| Crystal | Symmetry | System | Theory | Remark | Calculated band gap [eV] |
|---|---|---|---|---|---|
| yttrium manganese aluminum germanide Y<sub>3</sub>MnAl<sub>3</sub>Ge<sub>2</sub> | P-62m | (10-10) surface plane, 6.0 Å film | HSE06 | not the ground state | 0.00 |